Calculated properties

With MS1, we obtain for tetramanganese nitride (Pm3̄m) ((110) plane strained biaxially by +1.5%) a DOS within ~0.2 eV of E_F of 0.913 states/eV per atom, a spin polarization near the Fermi level of 47.09 % and a largest single-site spin moment (m_max) of 3.012 μ_B. Experimentally, unstrained Mn4N (Pm-3m) has an ordered moment of 3.9 μB (for Mn, corner Mn site).